Calculated properties

a-InGaZnO4 at a low density of 5.53 g/cm³, Zn atom (bonded to 4 O at 1.89 to 2.16 Å), defect-free, quenched sample 4 by r2SCAN with semicore states (remark: such values missed their lab check; a learned potential made the glass) -> C_Q(⁶⁷Zn) 40.8 MHz